Relaxed structures from a DFT study of Si on C's site near the interface of SiO2 on 4H-SiC(11-20)

They can include metastable forms and reference structures, such as a clean host or a free molecule. Learned potentials proposed many of the starting structures, and made any amorphous part.

A periodic cell (C79H4O57Si107), relaxed in HSE06:
247
Lattice="10.6618 0 0 0 10.0772 0 0.455 0.5969 26.1351" pbc="T T T"
C 8.103 2.115 0.533
Si 2.8 0.153 0.625
C 2.825 2.076 0.592
C 6.415 9.521 0.612
Si 8.116 0.212 0.722
Si 4.572 5.189 0.729
C 4.551 7.076 0.663
C 10.051 7.222 0.741
Si 6.343 7.622 0.666
C 1.079 9.515 0.747
Si 1.023 2.636 0.771
Si 6.33 2.728 0.776
C 0.934 4.531 0.78
C 6.336 4.597 0.828
Si 9.922 5.354 0.792
Si 1.176 7.671 0.883
Si 9.02 2.729 2.138
Si 5.449 0.148 2.16
Si 0.126 0.172 2.218
Si 3.698 2.666 2.187
C 3.685 4.55 2.244
C 7.273 7.109 2.219
Si 3.72 7.712 2.247
Si 9.047 7.772 2.23
C 3.675 9.616 2.194
C 9.015 9.659 2.229
C 5.461 2.036 2.26
C 0.118 2.055 2.259
C 9.028 4.62 2.271
Si 1.913 5.161 2.285
Si 7.252 5.225 2.313
C 1.987 7.03 2.358
Si 2.801 0.167 3.744
C 2.794 2.058 3.738
C 8.133 2.088 3.717
C 6.358 9.616 3.72
Si 8.127 0.196 3.755
Si 1.013 2.679 3.787
Si 6.352 2.681 3.781
C 1.018 4.56 3.812
C 6.351 4.571 3.813
Si 4.58 5.199 3.781
Si 9.913 5.213 3.803
C 4.617 7.098 3.767
C 9.917 7.114 3.772
Si 1.037 7.72 3.799
Si 6.381 7.732 3.758
C 1.029 9.609 3.751
Si 0.135 0.169 5.292
Si 5.465 0.167 5.278
C 0.13 2.058 5.313
C 5.464 2.059 5.311
Si 3.687 2.682 5.288
Si 9.018 2.693 5.285
C 3.691 4.572 5.314
C 9.021 4.58 5.325
Si 1.918 5.203 5.325
Si 7.245 5.207 5.332
C 1.929 7.096 5.305
C 7.256 7.104 5.298
Si 3.702 7.723 5.294
Si 9.025 7.734 5.301
C 3.691 9.612 5.284
C 9.015 9.625 5.29
Si 2.804 0.166 6.829
Si 8.127 0.174 6.828
C 2.801 2.062 6.83
C 8.126 2.067 6.827
Si 1.022 2.689 6.845
Si 6.351 2.686 6.849
Si 4.582 5.206 6.849
C 4.584 7.099 6.826
C 9.923 7.106 6.829
Si 1.037 7.724 6.809
Si 6.354 7.727 6.824
C 1.026 9.614 6.828
C 6.353 9.616 6.821
C 1.029 4.574 6.857
C 6.356 4.574 6.861
Si 9.917 5.209 6.851
Si 10.783 0.198 8.349
C 1.923 7.099 8.319
C 7.256 7.1 8.34
Si 9.005 7.727 8.345
C 5.47 2.063 8.393
C 10.782 2.066 8.367
Si 3.69 2.684 8.373
Si 9.017 2.693 8.37
C 3.698 4.578 8.391
C 9.027 4.577 8.381
Si 1.917 5.198 8.396
Si 7.255 5.208 8.385
Si 3.706 7.719 8.367
C 3.695 9.607 8.37
C 9.017 9.618 8.362
Si 5.473 10.244 8.373
Si 0.917 7.821 9.717
C 2.802 2.047 9.898
C 8.143 2.066 9.919
Si 1.01 2.641 9.922
Si 6.37 2.69 9.932
C 1.018 4.504 9.907
C 6.382 4.576 9.931
Si 4.604 5.194 9.929
Si 9.925 5.2 9.912
C 4.67 7.092 9.862
C 9.866 7.101 9.873
Si 6.42 7.724 9.887
C 6.372 9.615 9.909
C 0.999 9.686 9.889
Si 2.807 10.238 9.907
Si 8.145 10.247 9.911
Si 3.712 2.63 11.434
C 7.299 7.104 11.447
Si 3.957 7.797 11.425
C 5.498 2.065 11.48
C 10.785 2.071 11.515
Si 9.022 2.692 11.466
C 3.753 4.49 11.464
C 9.054 4.584 11.461
Si 1.939 4.939 11.487
Si 7.275 5.207 11.469
Si 1.926 7.105 11.472
Si 9.067 7.731 11.464
C 9.021 9.617 11.456
C 3.736 9.662 11.455
Si 5.497 10.274 11.454
Si 10.788 10.255 11.483
C 2.747 2.022 12.915
C 4.722 7.034 12.94
C 8.109 2.047 13.004
Si 6.356 2.689 13.042
C 6.4 4.57 13.027
Si 4.618 5.15 13.007
Si 9.959 5.223 12.992
Si 6.433 7.738 12.985
C 6.332 9.628 12.995
Si 2.779 10.226 13.002
Si 8.108 10.226 12.998
Si 1.012 2.677 13.101
C 1.071 4.551 13.103
C 9.9 7.112 13.062
C 0.981 9.683 13.069
Si 0.964 7.829 13.254
Si 3.581 2.596 14.43
Si 3.861 7.678 14.412
Si 8.981 2.735 14.464
C 9.039 4.611 14.498
Si 7.291 5.302 14.515
C 7.257 7.161 14.549
C 3.723 9.521 14.496
C 8.988 9.56 14.5
C 5.368 2.043 14.563
C 10.716 2.038 14.645
C 3.735 4.501 14.59
Si 1.995 5.317 14.626
C 2.081 7.208 14.64
Si 8.993 7.702 14.58
Si 5.456 10.222 14.576
Si 10.688 10.246 14.574
H 8.47 9.948 15.384
H 2.885 2.092 15.63
O 4.746 7.274 15.762
O 3.072 9.512 15.807
O 6.196 9.473 15.84
O 5.478 2.688 15.862
O 6.433 5.002 15.871
O 0.959 5.052 15.851
Si 10.017 5.316 15.935
O 9.706 6.924 15.883
O 0.575 9.468 15.901
O 8.449 2.348 15.985
O 0.33 2.461 16.021
Si 4.992 4.275 15.993
Si 6.278 7.83 15.997
Si 1.817 8.432 16.031
Si 9.673 2.823 16.966
O 9.59 4.44 17.241
O 4.352 4.59 17.427
O 1.676 7.657 17.423
O 6.923 7.512 17.454
O 9.675 2.08 18.362
Si 7.156 8.142 18.939
Si 4.533 4.278 18.992
Si 1.719 7.824 19.019
O 8.597 8.894 18.993
O 5.846 9.067 19.182
O 4.014 2.802 19.296
O 3.297 8.039 19.303
O 6.091 4.353 19.384
O 0.62 8.953 19.401
O 3.697 10.436 19.651
Si 9.302 2.134 19.928
O 3.69 5.307 19.877
O 1.367 6.502 19.888
Si 4.404 9.037 19.903
Si 9.816 9.234 20.027
O 7.752 2.483 20.146
O 7.201 7.097 20.159
Si 3.301 1.756 20.264
O 1.715 2.024 20.265
O 9.658 0.684 20.489
Si 6.862 3.717 20.656
O 10.162 3.219 20.75
Si 2.447 5.715 20.814
Si 0.984 2.997 21.326
O 7.738 4.879 21.334
O 1.726 4.422 21.435
O 9.709 8.422 21.408
O 4.606 8.67 21.459
Si 7.178 6.362 21.597
O 3.725 1.798 21.818
O 5.811 3.257 21.767
O 3.031 6.615 22.03
O 5.66 6.366 22.164
Si 4.416 7.372 22.402
Si 5.007 2.221 22.683
O 8.107 7.009 22.746
O 1.01 2.31 22.8
Si 8.981 8.36 22.837
O 5.911 0.943 23.005
O 7.984 9.581 23.157
Si 7.197 0.672 23.943
O 4.417 7.878 23.929
O 8.09 2.026 23.953
O 10.131 8.284 23.977
O 4.538 2.91 24.052
O 10.045 3.774 24.072
Si 0.861 3.135 24.178
O 2.226 4.019 24.361
O 7.596 4.555 24.458
Si 8.651 3.304 24.77
Si 3.64 3.667 25.138
Si 3.962 8.347 25.39
Si 10.302 8.98 25.415
O 6.483 10.479 25.399
O 4.318 5.091 25.549
Si 7.77 5.789 25.523
O 7.447 7.408 25.478
O 0.967 9.952 25.541
O 3.874 9.983 25.492
O 9.149 10.112 25.539
O 0.766 2.448 25.644
H 6.013 2.893 25.744
O 9.377 5.645 25.695
O 2.472 7.744 25.702
H 1.913 5.527 26.044

A periodic cell (C79H4O57Si107, charge +3, net moment 1 μB), relaxed in HSE06:
247
Lattice="10.6618 0 0 0 10.0772 0 0.455 0.5969 26.1351" pbc="T T T"
C 8.111 2.118 0.532
Si 2.854 0.181 0.606
C 2.842 2.086 0.585
C 6.437 9.518 0.597
Si 8.126 0.227 0.719
Si 1.036 2.626 0.747
Si 4.583 5.188 0.714
C 4.559 7.079 0.655
C 10.047 7.216 0.748
Si 6.353 7.622 0.658
C 1.075 9.583 0.701
Si 6.338 2.73 0.761
C 0.938 4.528 0.774
C 6.344 4.599 0.817
Si 9.916 5.324 0.792
Si 1.164 7.568 0.864
Si 9.021 2.718 2.13
Si 5.468 0.153 2.15
C 0.133 2.038 2.245
Si 3.711 2.672 2.181
C 3.693 4.559 2.239
C 7.274 7.103 2.222
Si 3.742 7.72 2.235
Si 9.035 7.767 2.246
C 3.686 9.619 2.184
C 9.01 9.649 2.238
Si 0.102 0.155 2.258
C 5.472 2.039 2.255
C 9.032 4.61 2.274
Si 1.921 5.15 2.276
Si 7.252 5.218 2.305
C 1.994 7.053 2.361
Si 2.814 0.172 3.735
C 2.804 2.061 3.735
C 8.142 2.085 3.718
C 6.361 9.615 3.721
Si 8.125 0.197 3.762
Si 1.026 2.675 3.779
Si 6.358 2.682 3.775
C 1.024 4.562 3.807
C 6.355 4.571 3.812
Si 4.587 5.2 3.776
Si 9.916 5.207 3.802
C 4.618 7.1 3.766
C 9.923 7.11 3.778
Si 1.035 7.722 3.812
Si 6.384 7.731 3.757
C 1.038 9.605 3.758
Si 0.137 0.174 5.294
Si 5.47 0.17 5.273
C 0.137 2.06 5.311
C 5.471 2.06 5.311
Si 3.696 2.684 5.283
Si 9.023 2.693 5.281
C 3.696 4.574 5.313
C 9.025 4.579 5.327
Si 1.926 5.197 5.324
Si 7.248 5.206 5.328
C 1.936 7.093 5.322
C 7.259 7.103 5.303
Si 3.711 7.727 5.29
Si 9.024 7.735 5.301
C 3.695 9.613 5.283
C 9.021 9.624 5.297
Si 2.811 0.173 6.821
Si 8.128 0.178 6.826
C 2.805 2.065 6.829
C 8.131 2.068 6.83
Si 1.029 2.69 6.84
Si 6.355 2.687 6.844
Si 4.587 5.204 6.844
Si 9.917 5.204 6.85
C 4.591 7.1 6.831
C 9.924 7.104 6.841
Si 1.029 7.732 6.808
Si 6.361 7.731 6.822
C 1.031 9.615 6.836
C 6.357 9.616 6.825
C 1.032 4.577 6.86
C 6.36 4.576 6.863
Si 10.777 0.208 8.338
Si 9.006 7.737 8.342
C 5.472 2.066 8.393
C 10.785 2.069 8.371
Si 3.694 2.686 8.367
Si 9.015 2.694 8.37
C 3.7 4.581 8.392
C 9.028 4.58 8.386
Si 1.92 5.184 8.396
Si 7.252 5.202 8.386
C 1.933 7.095 8.36
C 7.255 7.098 8.36
Si 3.716 7.734 8.354
C 3.697 9.612 8.37
C 9.02 9.619 8.372
Si 5.477 10.251 8.367
Si 0.893 7.874 9.669
C 2.803 2.053 9.9
C 8.141 2.07 9.923
Si 1.009 2.636 9.923
Si 6.367 2.692 9.931
C 1.016 4.504 9.907
C 6.378 4.58 9.935
Si 4.6 5.184 9.929
Si 9.922 5.185 9.917
C 4.634 7.091 9.876
C 9.897 7.098 9.905
Si 6.423 7.735 9.898
C 6.366 9.619 9.914
C 1.006 9.691 9.904
Si 2.816 10.256 9.896
Si 8.142 10.256 9.913
Si 3.71 2.629 11.438
C 7.293 7.106 11.45
Si 4.008 7.852 11.428
C 5.494 2.071 11.484
C 10.783 2.075 11.518
Si 9.015 2.692 11.471
C 3.75 4.495 11.467
C 9.05 4.587 11.464
Si 1.931 4.896 11.492
Si 7.269 5.204 11.472
Si 1.919 7.069 11.486
Si 9.055 7.746 11.468
C 9.016 9.622 11.461
C 3.724 9.67 11.461
Si 5.508 10.288 11.458
Si 10.774 10.271 11.486
C 2.748 2.03 12.922
C 4.687 7.032 12.931
C 8.107 2.052 13.009
C 6.396 4.575 13.027
Si 4.612 5.137 13.018
Si 9.955 5.208 12.997
C 9.928 7.107 13.035
Si 6.435 7.75 12.984
C 6.325 9.633 12.997
Si 2.784 10.246 13.02
Si 8.103 10.236 13.005
Si 1.011 2.672 13.107
Si 6.353 2.692 13.051
C 1.068 4.549 13.105
C 0.984 9.69 13.062
Si 0.926 7.883 13.327
Si 3.584 2.599 14.448
Si 3.878 7.692 14.431
Si 8.976 2.741 14.476
C 9.04 4.618 14.501
Si 7.289 5.297 14.52
C 7.256 7.159 14.534
C 3.725 9.53 14.504
C 8.988 9.562 14.5
C 5.37 2.047 14.571
C 10.72 2.051 14.648
C 3.736 4.504 14.598
Si 2 5.299 14.629
C 2.088 7.206 14.6
Si 8.991 7.709 14.594
Si 5.464 10.23 14.594
Si 10.676 10.264 14.591
H 8.471 9.941 15.391
H 2.878 2.088 15.639
O 0.962 5.073 15.848
O 4.761 7.271 15.756
O 3.087 9.503 15.814
O 6.206 9.469 15.838
O 5.477 2.69 15.865
O 6.432 5.007 15.869
Si 10.018 5.317 15.949
O 9.713 6.931 15.87
O 0.582 9.47 15.892
O 8.454 2.347 15.987
O 0.333 2.474 16.013
Si 4.994 4.276 16.021
Si 6.292 7.829 16.019
Si 1.824 8.449 16.055
Si 9.675 2.82 16.983
O 9.59 4.439 17.241
O 4.347 4.598 17.437
O 6.953 7.498 17.448
O 1.682 7.621 17.398
O 9.688 2.067 18.364
Si 7.171 8.133 18.949
Si 4.542 4.265 19.008
Si 1.733 7.796 19.015
O 8.613 8.88 18.986
O 5.852 9.05 19.155
O 4.024 2.784 19.279
O 3.312 8.02 19.262
O 6.106 4.34 19.37
O 0.63 8.927 19.369
O 3.694 10.417 19.632
Si 9.31 2.116 19.936
O 3.706 5.29 19.898
O 1.382 6.477 19.879
Si 4.41 9.023 19.881
Si 9.835 9.218 20.017
O 7.76 2.463 20.142
Si 3.304 1.74 20.246
O 1.719 2.017 20.248
O 7.213 7.09 20.166
O 9.679 0.665 20.484
Si 6.876 3.704 20.646
O 10.166 3.206 20.754
Si 2.453 5.696 20.823
Si 0.992 2.983 21.315
O 7.748 4.863 21.334
O 1.73 4.408 21.449
O 9.735 8.409 21.403
O 4.612 8.651 21.436
Si 7.189 6.345 21.598
O 3.723 1.784 21.803
O 5.815 3.246 21.752
O 3.033 6.606 22.035
O 5.673 6.354 22.172
Si 4.425 7.358 22.382
Si 5.007 2.21 22.657
O 1.018 2.292 22.795
O 8.121 6.996 22.752
Si 8.993 8.346 22.819
O 5.909 0.928 22.99
O 8.014 9.572 23.176
Si 7.195 0.666 23.916
O 4.427 7.875 23.915
O 8.095 2.015 23.953
O 4.547 2.897 24.04
O 10.148 8.271 23.979
O 10.059 3.774 24.086
Si 0.872 3.128 24.158
O 2.227 4.023 24.368
O 7.604 4.551 24.454
Si 8.656 3.298 24.748
Si 3.655 3.671 25.108
Si 3.989 8.344 25.367
Si 10.263 8.934 25.418
O 6.498 10.467 25.388
O 4.323 5.095 25.542
Si 7.777 5.791 25.503
O 7.472 7.417 25.479
O 3.87 9.978 25.482
O 0.792 2.417 25.626
O 1.03 9.89 25.6
O 9.236 10.156 25.555
H 6.02 2.881 25.736
O 9.386 5.661 25.686
O 2.481 7.747 25.691
H 1.909 5.506 26.025

A periodic cell (C159H8O114Si213, charge +2, net moment 2 μB), relaxed in HSE06:
494
Lattice="10.6618 10.0772 0 -10.6618 10.0772 0 0.455 0.5969 26.1351" pbc="T T T"
C -2.559 12.191 0.541
C 8.104 12.191 0.54
C -4.247 9.52 0.617
C 6.416 9.519 0.617
Si -7.862 10.229 0.629
Si 2.8 10.23 0.628
C -7.835 12.152 0.596
C 2.826 12.152 0.596
Si 4.573 5.187 0.732
C -6.112 7.075 0.667
C 4.551 7.075 0.67
Si -4.321 7.62 0.669
Si 6.343 7.62 0.671
Si -2.546 10.288 0.724
Si 8.117 10.287 0.725
Si 4.572 15.265 0.731
Si 1.025 2.634 0.774
C 0.935 4.53 0.79
C -4.326 4.595 0.833
Si -0.739 5.351 0.796
C -0.61 7.22 0.751
C -9.583 9.513 0.758
C 1.079 9.513 0.756
Si 1.025 12.713 0.774
Si -4.331 12.803 0.779
Si 6.331 12.802 0.778
C 0.935 14.608 0.79
C -4.326 14.672 0.835
Si -0.739 15.43 0.797
C -0.611 17.298 0.751
Si 1.175 7.67 0.895
Si 1.175 17.747 0.898
Si -1.641 2.727 2.141
Si -1.642 12.806 2.141
Si 0.126 0.17 2.226
C -3.39 7.107 2.228
C 7.272 7.107 2.231
Si -1.617 7.771 2.234
C -6.988 9.615 2.202
C 3.674 9.615 2.202
C -1.647 9.658 2.238
C 9.015 9.657 2.239
Si -5.214 10.224 2.162
Si 0.125 10.25 2.222
Si 5.449 10.224 2.162
Si -6.964 12.742 2.189
Si 3.698 12.743 2.188
C 3.685 14.627 2.25
Si -1.614 17.848 2.238
C 0.119 2.054 2.267
C 3.685 4.549 2.252
C -1.635 4.618 2.279
Si -3.411 5.223 2.315
Si 1.913 5.159 2.292
Si -6.943 7.711 2.251
Si 3.721 7.712 2.252
C -5.201 12.112 2.267
C 0.119 12.132 2.268
C 5.461 12.112 2.266
C -1.634 14.696 2.28
Si 1.913 15.238 2.292
Si -3.41 15.301 2.317
C 1.986 7.029 2.378
C 1.985 17.107 2.381
C -4.305 9.616 3.729
C 6.357 9.615 3.729
Si -7.862 10.243 3.747
Si 2.801 10.245 3.745
C -7.869 12.135 3.745
C 2.793 12.135 3.744
C -2.529 12.165 3.726
C 8.133 12.164 3.725
Si 1.012 2.676 3.792
C -4.312 4.57 3.82
C 1.016 4.559 3.823
Si -0.75 5.21 3.807
Si 4.579 5.197 3.784
C -6.048 7.098 3.778
C -0.745 7.113 3.787
C 4.615 7.098 3.78
Si -4.284 7.732 3.762
Si 1.033 7.721 3.812
Si 6.382 7.731 3.765
C -9.634 9.608 3.766
C 1.028 9.609 3.765
Si -2.538 10.274 3.757
Si 8.127 10.271 3.76
Si -4.311 12.758 3.784
Si 1.013 12.759 3.791
Si 6.351 12.758 3.782
C -4.313 14.648 3.822
C 1.017 14.638 3.824
Si -0.749 15.291 3.809
Si 4.579 15.276 3.782
C -0.744 17.191 3.789
Si 1.037 17.796 3.823
Si 0.134 0.164 5.303
C 0.127 2.054 5.325
Si -1.645 2.689 5.287
C -1.643 4.578 5.333
C 3.688 4.572 5.324
Si -3.419 5.206 5.333
Si 1.915 5.195 5.333
C -3.408 7.103 5.311
C 1.928 7.094 5.339
C 7.256 7.104 5.313
Si -6.961 7.723 5.302
Si -1.644 7.736 5.302
Si 3.706 7.725 5.3
C -6.972 9.612 5.293
C -1.649 9.626 5.302
C 3.689 9.613 5.295
C 9.014 9.623 5.302
Si -5.2 10.245 5.279
Si 5.466 10.245 5.279
Si 0.129 10.253 5.293
C -5.199 12.136 5.319
C 0.128 12.139 5.326
C 5.463 12.136 5.318
Si -6.977 12.757 5.289
Si -1.646 12.774 5.288
Si 3.686 12.762 5.287
C 3.689 14.65 5.32
C -1.643 14.658 5.336
Si -3.418 15.285 5.336
Si 1.917 15.282 5.334
C 1.926 17.174 5.348
Si -1.634 17.81 5.314
C -6.077 7.098 6.84
C -0.749 7.105 6.85
C 4.588 7.1 6.843
Si -4.311 7.729 6.829
Si 1.015 7.738 6.815
Si 6.365 7.729 6.835
C -9.637 9.608 6.845
C -4.312 9.616 6.83
C 1.019 9.623 6.847
C 6.352 9.616 6.832
Si -7.861 10.239 6.832
Si 8.13 10.248 6.834
Si -2.543 10.258 6.829
Si 2.801 10.253 6.825
C -7.865 12.136 6.835
C -2.537 12.148 6.838
C 2.796 12.143 6.835
C 8.124 12.141 6.836
Si 1.021 12.778 6.849
Si 6.35 12.763 6.848
Si 4.58 15.283 6.848
Si 1.017 2.673 6.854
C -4.308 4.574 6.866
C 1.021 4.568 6.87
Si -0.752 5.202 6.854
Si 4.581 5.203 6.851
Si -4.315 12.763 6.851
C -4.309 14.653 6.871
C 1.027 14.659 6.871
Si -0.748 15.289 6.857
C -0.741 17.183 6.852
Si 1.036 17.8 6.863
Si -1.676 7.74 8.346
Si 0.107 10.307 8.348
C 0.119 2.035 8.387
Si -1.648 2.68 8.374
C -1.64 4.573 8.388
C 3.69 4.575 8.396
Si -3.417 5.205 8.388
Si 1.911 5.178 8.399
C -3.424 7.1 8.373
C 1.925 7.095 8.371
C 7.263 7.1 8.371
Si -6.963 7.72 8.37
Si 3.708 7.738 8.358
C -6.973 9.607 8.373
C -1.649 9.626 8.376
C 3.687 9.618 8.378
C 9.014 9.612 8.377
Si -5.201 10.242 8.372
Si 5.469 10.254 8.368
C -5.2 12.138 8.396
C 5.462 12.144 8.395
C 0.123 12.174 8.394
Si -6.979 12.751 8.373
Si -1.655 12.78 8.378
Si 3.685 12.772 8.368
C -1.64 14.662 8.393
C 3.694 14.655 8.39
Si -3.412 15.282 8.392
Si 1.919 15.287 8.4
C 1.924 17.179 8.399
Si -1.622 17.804 8.38
Si 0.13 20.306 8.377
Si 0.876 7.882 9.67
Si 1.002 2.62 9.925
C 1.008 4.494 9.908
C -4.295 4.584 9.934
Si -0.746 5.183 9.914
Si 4.594 5.178 9.928
C -6.067 7.097 9.9
C -0.775 7.098 9.905
C 4.626 7.09 9.879
Si -4.298 7.725 9.911
Si 6.422 7.738 9.899
C -9.647 9.614 9.928
C -4.31 9.611 9.914
C 6.353 9.625 9.917
C 0.996 9.7 9.907
Si -7.865 10.222 9.911
Si -2.542 10.253 9.915
Si 2.803 10.274 9.898
Si 8.138 10.251 9.911
C -7.869 12.113 9.902
C -2.534 12.144 9.924
C 8.126 12.145 9.923
C 2.791 12.151 9.902
Si -4.311 12.755 9.935
Si 1.014 12.782 9.946
Si 6.354 12.778 9.929
C -4.295 14.648 9.937
C 1.032 14.661 9.943
Si -0.743 15.289 9.921
Si 4.587 15.284 9.923
C -0.735 17.181 9.92
Si 1.039 17.802 9.929
C -3.38 7.106 11.446
C 7.287 7.105 11.445
Si -6.954 7.707 11.428
Si 4.006 7.856 11.428
Si -6.963 12.688 11.435
Si 3.673 12.773 11.433
C 0.112 2.061 11.514
Si -1.654 2.686 11.463
C 3.745 4.482 11.465
C -1.62 4.584 11.459
Si 1.931 4.89 11.481
Si -3.403 5.209 11.466
Si 1.915 7.066 11.47
Si -1.626 7.749 11.463
C -6.976 9.595 11.455
C -1.654 9.627 11.459
C 9.008 9.619 11.451
C 3.708 9.675 11.46
Si -5.207 10.232 11.454
Si 0.101 10.29 11.481
Si 5.489 10.307 11.452
C -5.19 12.114 11.482
C 0.113 12.174 11.515
C 5.46 12.175 11.48
Si -1.659 12.777 11.464
C 3.7 14.647 11.462
C -1.624 14.661 11.457
Si -3.399 15.28 11.466
Si 1.933 15.292 11.477
C 1.933 17.182 11.46
Si -1.596 17.812 11.458
Si 0.125 20.319 11.473
C -6.009 7.036 12.9
C 4.683 7.032 12.926
C -7.922 12.091 12.918
C 2.737 12.13 12.913
C -4.278 4.579 13.021
Si 4.607 5.134 13.009
Si -0.712 5.208 12.984
C -0.741 7.109 13.028
Si -4.281 7.738 12.96
Si 6.437 7.753 12.973
C -4.351 9.624 12.994
C 6.313 9.639 12.984
Si -7.891 10.213 12.992
Si -2.58 10.233 12.998
Si 8.1 10.233 12.986
Si 2.772 10.267 13.011
C -2.567 12.128 13.003
C 8.09 12.128 12.996
Si -4.325 12.755 13.04
Si 6.34 12.779 13.042
C -4.275 14.644 13.021
C 1.084 14.709 13.05
Si 4.6 15.239 13.008
Si -0.709 15.314 12.971
C -0.703 17.193 13.002
Si 1.081 17.817 13.014
C 1 19.691 13.011
Si 1.005 2.657 13.093
C 1.064 4.546 13.097
C 0.977 9.701 13.053
Si 1.017 12.821 13.069
Si 0.925 7.89 13.301
Si -6.803 7.68 14.4
Si 3.873 7.699 14.42
Si -7.089 12.665 14.437
Si 3.574 12.688 14.438
Si -1.685 2.722 14.454
C -1.627 4.608 14.487
Si -3.381 5.299 14.505
C -3.42 7.161 14.515
C 7.273 7.165 14.515
C -6.947 9.52 14.49
C 3.719 9.538 14.493
C -1.676 9.57 14.492
C 8.986 9.554 14.465
Si -1.689 12.832 14.455
C -1.624 14.704 14.48
Si -3.373 15.381 14.502
C 2.079 17.285 14.532
Si -1.626 17.78 14.53
Si 0.035 20.275 14.522
C 0.051 2.01 14.617
C 3.729 4.501 14.59
Si 1.994 5.301 14.615
C 2.081 7.213 14.594
Si -1.685 7.712 14.576
Si -5.22 10.219 14.582
Si 5.46 10.237 14.579
Si 0.012 10.288 14.567
C -5.301 12.119 14.566
C 5.361 12.129 14.564
C 0.062 12.162 14.618
C 3.728 14.582 14.59
Si 1.995 15.411 14.601
H -2.196 9.946 15.383
H 8.497 9.933 15.37
H -7.787 12.172 15.64
H 2.877 12.161 15.626
O -5.913 7.265 15.739
O 4.768 7.28 15.74
O 0.957 5.07 15.837
O -7.61 9.484 15.79
O -4.467 9.468 15.833
O 3.087 9.503 15.81
O 6.206 9.475 15.825
O 0.962 15.143 15.823
O -0.951 17.012 15.85
O -4.231 5.003 15.861
Si -0.652 5.31 15.927
O -0.963 6.924 15.858
O 0.583 9.497 15.875
O -5.179 12.77 15.857
O 5.466 12.77 15.861
O -4.234 15.094 15.856
Si -0.64 15.406 15.919
O 0.556 19.522 15.866
O 0.328 2.435 15.989
Si -4.387 7.826 15.995
Si 6.308 7.833 15.989
Si 1.813 8.458 16.034
O -2.204 12.435 15.973
O 8.45 12.417 15.97
O 0.334 12.555 15.999
Si -5.667 14.352 16.001
Si 4.985 14.36 16.001
Si 1.789 18.479 15.971
Si -0.983 2.802 16.955
Si -0.983 12.914 16.961
O -1.065 4.423 17.221
O -1.068 14.531 17.221
O 4.354 4.596 17.426
O -3.728 7.496 17.436
O 6.947 7.505 17.436
O 1.665 7.645 17.391
O 4.353 14.677 17.431
O 1.67 17.685 17.355
O -0.98 2.07 18.351
O -0.969 12.169 18.35
Si -3.51 8.122 18.935
Si 7.161 8.128 18.936
Si 1.713 7.816 19.005
O -2.069 8.871 18.984
O 8.596 8.885 18.989
Si -6.128 14.36 18.999
Si 4.539 14.356 19
Si 1.72 17.872 18.96
O -7.372 8.053 19.233
O -4.821 9.046 19.154
O 5.842 9.042 19.154
O 3.286 8.058 19.264
O -6.67 12.893 19.296
O 3.963 12.902 19.297
O 0.61 18.988 19.345
O 0.604 8.936 19.368
O -4.568 14.422 19.377
O 6.104 14.385 19.366
O -6.942 10.443 19.632
O 3.729 10.448 19.631
O 1.39 16.55 19.839
Si -1.345 2.119 19.924
O 3.705 5.331 19.871
O 1.373 6.491 19.869
Si -6.266 9.028 19.873
Si 4.404 9.035 19.886
Si -1.353 12.211 19.92
O 3.739 15.416 19.886
Si -0.853 9.222 20.019
Si -0.834 19.291 20.013
O -2.902 12.564 20.126
O -3.473 7.076 20.151
O 7.2 7.081 20.152
O 7.768 12.539 20.151
O 1.714 1.999 20.269
Si -7.359 11.827 20.263
Si 3.296 11.826 20.266
O 1.703 12.054 20.277
O 9.689 10.745 20.468
O -1.01 10.752 20.463
O -0.489 3.211 20.74
O -0.492 13.288 20.747
Si -3.795 13.789 20.653
Si 6.87 13.772 20.655
Si 2.452 5.712 20.808
Si 2.461 15.785 20.796
Si 0.992 2.986 21.323
O -2.933 4.868 21.333
Si 0.991 13.058 21.323
O -2.927 14.952 21.337
O 1.742 4.409 21.417
O -0.948 8.424 21.407
O -6.076 8.652 21.428
O 4.596 8.662 21.44
O 1.755 14.475 21.397
O -0.936 18.492 21.401
Si -3.494 6.352 21.597
Si -3.484 16.436 21.598
O -6.935 11.869 21.816
O 3.724 11.864 21.818
O -4.847 13.319 21.759
O 5.811 13.314 21.758
O 3.025 6.616 22.025
O 3.013 16.69 22.022
O -5.01 6.367 22.17
O 5.659 6.371 22.166
Si -6.261 7.369 22.393
Si 4.411 7.372 22.398
O -2.556 7.006 22.736
Si -5.654 12.292 22.682
Si 5.006 12.286 22.683
O -2.55 17.089 22.74
O 1.012 2.311 22.802
Si -1.681 8.356 22.836
O 1.012 12.391 22.804
Si -1.67 18.437 22.831
O -4.754 11.012 23.01
O 5.909 11.008 23.012
O -2.675 9.577 23.161
O 7.997 9.583 23.153
O -6.265 7.884 23.92
O 4.406 7.882 23.925
Si -3.466 10.744 23.945
Si 7.2 10.741 23.944
O -0.533 8.277 23.981
O -2.574 12.099 23.96
O 8.087 12.1 23.96
O -6.121 12.989 24.049
O -0.527 18.358 23.98
O -0.617 3.772 24.077
O 4.539 12.984 24.05
O -0.618 13.85 24.078
Si 0.861 3.134 24.181
Si 0.86 13.213 24.183
O 2.225 4.019 24.368
O 2.224 14.097 24.368
O -3.066 4.553 24.463
O -3.067 14.631 24.465
Si -2.011 3.301 24.77
Si -2.012 13.378 24.771
Si 3.642 3.665 25.136
Si 3.642 13.742 25.136
Si -6.705 8.345 25.388
Si 3.961 8.345 25.391
Si -0.359 8.976 25.417
O -4.179 10.475 25.405
O 6.486 10.47 25.403
Si -0.357 19.054 25.418
Si -2.891 5.787 25.526
O -3.213 7.406 25.485
O 7.449 7.406 25.486
O -6.79 9.981 25.498
O 3.873 9.98 25.499
O -1.509 10.108 25.548
O 9.152 10.107 25.547
Si -2.891 15.864 25.527
O 0.765 2.447 25.649
O 4.319 5.089 25.555
O 0.969 9.947 25.55
O 0.766 12.524 25.65
O 4.32 15.166 25.553
O 0.969 20.026 25.552
O -1.284 5.643 25.703
O 2.475 7.738 25.72
O -1.285 15.72 25.704
O 2.472 17.816 25.721
H -4.65 12.962 25.752
H 6.013 12.96 25.751
H 1.914 5.525 26.054
H 1.913 15.603 26.053
